With r²SCAN + T-matrix and Boltzmann transport, we obtain for a $\mathrm{Sc_{Zn}}$ center in GaInZnO$_4$ [No. 160] (ordered structure, +1 charge state, defect concentration 1×10²⁰ cm⁻³, electron-phonon scattering neglected) (remark: this method missed its lab check on dopants that give free carriers; the defect's scattering is probably a little low; the real, disordered material conducts heat much less well) an in-plane (⊥ c) lattice thermal conductivity at 300 K of 25.9 W/mK and a phonon thermal conductivity parallel to the c-axis at T = 300 K of 19.2 W/mK.

With DFT-HSE06, we obtain for a $\mathrm{N_{i}}$ center in 3C-SiC (3C polytype, charge 0, spin 1/2, about C2v symmetry, nucleus: Si with 4 C at 1.85 to 1.89 Å, 4.41 Å from the atom with the most spin, mean of 4 alike) an integrated spin magnetization in the atom's Voronoi volume of 0.006 electrons, a l = 0 projected spin population in the atom's PAW sphere of 0.001 electrons and a p-projected spin magnetization within the atom's PAW sphere of 0.003 electrons.

Calculations on an O atom (bonded to 2 In and 1 Ga; 3.40 Å from the defect) at interstitial H (charge -1; as H on metal; nearest metals In at 1.8 Å, In at 2.1 Å, Ga at 3.3 Å, Zn at 3.4 Å and In at 3.6 Å) in a-InGaZnO (In:Ga:Zn = 2:2:1) with LAK on r²SCAN geometries (remark: such values missed their lab check; a learned potential made the glass; usually not the lowest form at this charge) yield an oxygen-17 quadrupolar coupling C_Q of 5.22 MHz.

With ωB97M-V//ωB97X-D3(BJ), we obtain for the gas-phase DI channel e⁻ + GeFI$_3$ → 2e⁻ + GeFI$_2$⁺ + I (remark: not checked against measurements) a thermochemical threshold E$_{th}$(0 K) of 10.41 eV.

Calculations on the Σ7 (321)[-111] symmetric tilt grain boundary in fcc Au with DFT-r2SCAN yield a d$_{min}$(Au-Au) of 2.72 Å.

With r²SCAN ΔSCF on r²SCAN+rVV10 geometries, we obtain for a surface O atom (bonded to Si, and to Zr of the adsorbate; 0.3 Å below the adsorbate-free surface's top heavy atom) beside the adsorbed product of the step O-Zr(NEtMe)3* + H2O → O-Zr(NEtMe)2(OH)* + HNEtMe (earlier: Zr(NEtMe)4 binds at O-H and loses NEtMe as HNEtMe) on (101) surface of α-cristobalite SiO$_2$ with a single-silanol density of 4.9 nm⁻² (adsorption density 0.61 nm⁻²) (remark: its lab check passed, but had no case like this; the product may have lower forms) an O 1s core-level binding energy (CLBE, from the surface's pre-adsorption vacuum level, aligned to one measured peak) of 536.24 eV, an O 1s CLS relative to the substrate component of -1.73 eV, an O 1s CLS in the initial-state approximation, relative to the substrate peak of -1.02 eV and a core-hole screening contribution to the O 1s BE shift relative to the substrate signal of -0.71 eV.

Calculations on an F atom (bonded to C) of intact adsorbed CF2 on pristine ruthenium (0001) substrate (adsorption density 0.99 nm⁻²) with r²SCAN on r²SCAN+rVV10 geometries yield a Bader effective charge of fluorine in the ground state of -0.67 e, a F Bader charge (core-hole state, incl. hole charge) of 0.01 e and a Bader electron gain ΔN of the adsorbate in response to core ionization (overestimates the transferred charge) of 0.68.

Calculations on a surface Rh atom (bonded to 9 Rh, and to Cl of the adsorbate; level with the adsorbate-free surface's top heavy atom; one of 5 alike) beside reacted SiMeCl3 (split into CH3Cl2Si (on Rh) and Cl (on Rh)) on pristine rhodium (111) substrate (adsorption density 1.01 nm⁻²) with r²SCAN ΔSCF on r²SCAN+rVV10 geometries (remark: its lab check passed, but had no case like this; other products may be lower) yield an E$_B$(Rh 3d5/2) (E$_F$ = 0, calibrated to one experimental line) of 306.85 eV, a Rh 3d5/2 CLS relative to the substrate component of -0.36 eV, a Rh 3d5/2 CLS in the initial-state approximation, relative to the substrate peak of -0.42 eV and a core-hole screening contribution to the Rh 3d5/2 BE shift relative to the substrate signal of 0.06 eV.

Calculations on the aqueous conversion of [Co(C2H3O2)(OH)(H2O)4] (octahedral, quartet, ligand bound by 1 carboxyl O) to [Co(C2H3O2)(OH)(H2O)3] (trigonal bipyramidal, quartet, ligand bound by 1 carboxyl O) (balanced by liquid water; ligand, in any protonation state: acetate) with LC-ωPBE-D3(BJ)/SMD//B3LYP-D4 with no outer waters (remark: not checked against measurements) yield a standard ΔG at 25 °C of -8.2 kJ mol⁻¹.

With DD-r²SCAN, we obtain for $\mathrm{V_{N}}$-$\mathrm{Si_{N}}$ in β-Si$_3$N$_4$ [No. 176] (lowest-energy structure taken separately for each charge) (remark: its two charges lie on unlike sites or axes; not checked against measurements) a (0/-2) thermodynamic transition level above the valence band edge of 4.22 eV, a pressure coefficient of the (0/-2) charge transition level with respect to the valence band edge of -3 meV/GPa and a pressure coefficient of the energy separation from the (0/-2) level up to the CBM of 18 meV/GPa.

With transition-state theory on r²SCAN+rVV10, we obtain for the reaction aniline → aniline* (which only swaps a proton with the surface) on amorphous TiO$_2$ surface bearing 4.1 OH groups per nm² (lateral cell area 1.46 nm², under 10 Pa of gas) (remark: this method missed its lab check on sticking probabilities; one patch of a glass that a learned potential made; the saddle may be that of another motion; the step only swaps a proton, and leaves the molecule whole; with estimated vibrations) a log10 of the forward prefactor in s⁻¹ at 250 °C, with the adsorbed state as the initial state of 12.9 and a log10 k$_{fwd}$ (k$_{fwd}$ in s⁻¹, adsorbed reactant) at 250 °C of 1.8.

With PBEsol ΔSCF on r²SCAN+rVV10 geometries, we obtain for a surface W atom (bonded to 10 W, and to 2 C of the adsorbate; 0.1 Å above the adsorbate-free surface's top heavy atom; one of 3 alike) beside the adsorbed product of the step aniline → NHPh* + H* (aniline dissociates at a bond to H) on bare W(110) (coverage 0.88 per nm²) (remark: its lab check passed, but had no case like this; the product may have lower forms) an E$_B$(W 4f7/2) (E$_F$ = 0, calibrated to one experimental line) of 31.18 eV and a W 4f7/2 CLS relative to the substrate component of -0.21 eV.

With ωB97M-V//ωB97X-D3(BJ), we obtain for the gas-phase dissociative electron attachment e⁻ + [Al(NMe2)3]2 → Al(NMe2)3⁻ + Al(NMe2)3 (remark: not checked against measurements) a thermochemical threshold E$_{th}$(0 K) of 2.41 eV.

Calculations on the coherent (111) twin boundary with cations at the boundary plane in PbSe [No. 225] with LDA on r²SCAN geometries (remark: not checked against measurements) yield a fault energy per unit area of 193 mJ/m².

With B2GP-PLYP-D3(BJ)//ωB97X-D3(BJ), we obtain for the gas-phase dissociative electron attachment e⁻ + WCl5(NHMe2) → WCl4(NHMe2) + Cl⁻ (remark: not checked against measurements) a thermochemical threshold E$_{th}$(0 K) of -0.67 eV.

With DLPNO-CCSD(T)/CBS//B3LYP-D4 plus ωB97M-V/SMD solvation, we obtain for the aqueous reaction Si(OH)$_2$F-CH$_3$ + H2O (Si–C cleavage, low-k organosilicate cluster model) (neat H₂O, direct path not via an adduct, 3 added explicit H₂O) (remark: this method missed its lab check; the change with temperature is unreliable) a log10 k (Eyring, per bond, k in s⁻¹, 80 °C, pure water) of -17.9 and a log10 k (Eyring, per bond, k in s⁻¹, 160 °C, pure water) of -14.0.

Calculations on a $\mathrm{Ce_{Li}}$ center in trigonal NbLiO$_3$ (optimal growth conditions for doping, Ce at -4.56 eV and Li at -1.75 eV on a chemical-potential scale where the pure elements are 0) with r²SCAN with HSE06 band edges (remark: the defect may not keep this charge in a larger cell; an unsure finite-size correction; not checked against measurements) yield a formation energy in the +4 charge state with the Fermi level at the valence band maximum of -9.33 eV.

Calculations on the reaction PH2(tBu) → C4H10P* + H* (by P-H scission, with the H going to the surface's N or O, opening one of the surface's Si-N bonds; PH2(tBu) = (tert-butyl)phosphine) on amorphous Si$_2$N$_2$O substrate exposing 1.7 NH$_2$, 3.4 OH and 3.4 NH sites per square nanometer (slab cell with a surface area of 1.18 nm²) with r²SCAN+rVV10 (remark: not checked against measurements; its edge-sharing tetrahedra may be unusually reactive; one patch of a glass that a learned potential made; the slab has a lower form) yield an adsorbed-product state energy with respect to the isolated reactants (with annealing of the surface) of -0.50 eV.

Calculations on Ta adatom on CsCl-type NiAl(110), one per surface cell (periodic surface cell of 93 Å²) with DFT-r2SCAN yield an average interfacial Al-Ta bond length (added atoms to substrate) of 2.63 Å and an average interfacial Ni-Ta bond length (added atoms to substrate) of 2.30 Å.

With r²SCAN on HSE06 geometries, we obtain for a $\mathrm{Cl_{C}}$ center in cubic diamond (C) (charge -2, spin 1/2, about Cs symmetry, nucleus: C with 4 C at 1.53 to 1.55 Å, 2.34 Å from the atom with the most spin, mean of 2 alike) (remark: in a test radical the isotropic part was over 25% off the all-electron value) a ¹³C isotropic hyperfine parameter a$_{iso}$ of 39.6 MHz and a b(¹³C) (where A∥ = a + 2b) of 2.62 MHz.

With optB88-vdW//rev-vdW-DF2, we obtain for SiH$_2$OCH(CH$_2$N(CH$_3$)$_2$)(CH$_3$)* on Cu(111) (remark: the same calculation in rev-vdW-DF2 missed its lab check) a formation energy referenced to gas-phase CH$_4$, NH$_3$, H$_2$O, SiH$_4$ and H$_2$ of 2.57 eV.

Calculations on the 180° DW on (10$\bar{1}$0) in wurtzite-type Al$_{0.954}$B$_{0.046}$N (inversion boundary IDB* with zigzag structure, one sample of random alloy disorder on 216 sites) with r²SCAN+rVV10 yield a single-domain lattice parameter a of 3.080 Å and a unit-cell edge c of a single domain of 4.937 Å.

Calculations on Ga-substituted 4H-SiC (P63mc, 2.78% of Si atoms replaced, dopant density 1.3×10²¹ cm⁻³) (uncharged dopants in a regular array, each on a hexagonal site next to 4 carbon atoms, r2SCAN lattice as before doping, 3m symmetry at the dopant, SOC ignored) with TASK on r²SCAN geometries (remark: the same calculation in HSE06 missed its lab check; another form is close in energy, and other methods may prefer it) yield a theoretical hole-induced band gap change in the pristine host (jellium model, equal carrier density) of 0.035 eV, a m*$_h$,opt of the undoped host at matched carrier density with jellium compensation of 1.02 m₀ and an unscreened Drude plasma frequency of the pure host with equivalent jellium-compensated hole doping of 1.35 eV.

Calculations on vacant O site near the boundary between Al$_2$O$_3$ and Al$_{0.25}$Ga$_{0.75}$N(0001) (amorphous Al$_2$O$_3$ on Al$_{0.25}$Ga$_{0.75}$N(000$\bar{1}$) (N face), interface no. 2, 1.1 Å from the interface into the Al$_2$O$_3$, site with 3 Al nearest neighbours) with DFT-HSE06 (remark: one site in one model; one charge is only metastable; the glass itself may hold the carrier; the defect moves or rebonds away from this site; not converged with the cell's size; this method missed its lab check) yield a vertical trap level above E$_V$ of Al$_{0.25}$Ga$_{0.75}$N, charge state -2 → -1 of 3.60 eV, a structural relaxation energy after vertical charging, q = -2 to q = -1 of 0.74 eV and a configuration-coordinate difference ΔQ between the -1 and -2 charge states of 3.1 amu^½ Å.